DFT results

Calculations on Ga₂PAs (space group Cmm2, orthorhombic) (-3% axial strain along [100] at fixed cross-section) with GFN1-xTB (tight binding) yield an E(ε) − E(0) of 7.907 meV atom⁻¹ and a uniaxial stress σ (positive in tension) of -3.744 GPa.
Calculations on BaSrPt₂O₆ (space group P-6m2, hexagonal) with MACE-MPA-0 (machine-learned potential) yield a heat of formation of -1.58 eV per atom.